Simulation summary

formula; space group; system; theory; remark; result; lab value
BSb; F-43m; neutral Cu interstitial, 32-atom cell, B-rich; r2SCAN; -; formation energy E_f 3.01 eV; -
rock-salt NaCl; Fm-3m; (110) surface, 15.8 Å film; PBE; doubtful: it includes the strain energy of another functional's geometry; surface energy 0.32 J/m2; NaCl (Fm-3m): surface energy 0.3 J/m² (single crystal)
Co; -; slab cut parallel to the (111) plane, ca. 8 Å thick, outermost cobalt exchanged for ruthenium; PBEsol; -; "mean distance to the closest neighbouring atom 2.444 Å; distance between the outermost atomic planes 6.158 Å; distance from a substituted site to the nearest host atom in the film 2.522 Å"; -
orthorhombic Co1 Rh1(100) surface; Pmmn; 5.2 Å slab; LDA; -; "N(E) within ~0.2 eV of E_F 1.666 states/eV per atom; spin polarization around the Fermi energy -4.05 %; largest on-site spin moment 1.725 μB"; -
Nb2AlC MAX phase(10-10) surface; -; 10.8 Å slab; r2SCAN; doubtful: it includes the strain energy of another functional's geometry; surface energy 2.98 J/m2; -
alpha-quartz SiO2(0001) surface; -; 7.3 Å slab; HSE06@PBE; -; calculated band gap 5.53 eV; bulk SiO2 (quartz, P3121): band gap 9.0 eV (approximate)
ilmenite-type LiAsO3; -; Cl at the O position, substituted fraction x = 1/24; mBJ; -; "total spin moment per cell 1 μB; largest on-site spin moment 0.320 μB"; -
rhombohedral B1 In1 P2(11-20) surface; R3m; 3.6 Å slab; PBEsol; -; ionization energy 5.40 eV; -
Ga3Al2As2Sb3; Cm; -; PBEsol; -; bulk modulus B_0 59 GPa; -
tetragonal Pb1 Sc3(100) surface; I4/mmm; 6.5 Å slab; r2SCAN; doubtful: it includes the strain energy of another functional's geometry; surface energy 1.17 J/m2; -
Hf2 S3 Se5 V2; -; 2D form; LDA; doubtful: it includes the strain energy of another functional's geometry; formation energy per atom -1.06 eV/atom; -
tetragonal Al1 Ga1 P2; P-4m2; neutral interstitial H atom, relative to the pure elements, supercell of 32 atoms; PBEsol; -; formation energy E_f 1.76 eV; -
trigonal Cd1 Mg1 O4 Zn2; P3m1; -; LDA; -; cell volume per atom 12.4 Å3/atom; -
rhombohedral Li1 Na1 O6 Ta2; R3; Sn at the Ta position (site 2 of 2), substituted fraction x = 1/8; PBE; doubtful; "total spin moment per cell 0.992 μB; largest on-site spin moment 0.110 μB"; -
Ge2 Sb1 Sc1 Se5; -; Bi at the Se position (next to 6 Ge) in a sheet, 5% Bi doping; PBEsol; -; "distance between the outermost atomic planes 13.14 Å; average bond length at the dopant site (6 nearest neighbors) 2.851 Å; relative variation of the area per atom 0.122 %"; -
monoclinic Ge1 Ni2 Si1(010) surface; P2_1/m; 6.8 Å slab; PBE; -; N(E) within ~0.2 eV of E_F 0.446 states/eV per atom; -
monoclinic Ge2 S1 Se1; Cm; neutral Ge vacancy (site 2 of 2), relative to the pure elements, supercell of 36 atoms; PBE; doubtful: it includes the strain energy of another functional's geometry; formation energy E_f 0.28 eV; -
hexagonal Cl3 Cs1 Ni1; P6_3/mmc; -; PBEsol; doubtful; average electron effective mass 3.57 m_e; -
hexagonal CsCdBr3(10-10) surface; -; 20.5 Å slab; PET-MAD-S 1.6 (machine-learned potential); -; surface energy 0.11 J/m2; -
orthorhombic Na2 S1(001) surface; Pnma; 16.6 Å slab; PBE+D4; -; ionization energy 3.92 eV; -
rock-salt ZnO; Fm-3m; -; PBE; -; maximum phonon frequency at Γ (simulation cell) 431.3 cm⁻¹; -
rhombohedral BN; -; 2D form, layer number N = 1; LDA; -; formation energy per atom -1.51 eV/atom; -
As2 Ga1 In1; -; slab cut parallel to the (100) plane, ~12 Å thick ({11-20} of the parent hexagonal lattice); HSE06; -; calculated minimum direct band gap 1.639 eV; -
rhombohedral Bi2 O6 Pb1 Sn1; R3; Zr at the Bi position (site 2 of 2), substituted fraction x = 1/8; WC; doubtful: it includes the strain energy of another functional's geometry; ΔE_sub -5.16 eV; -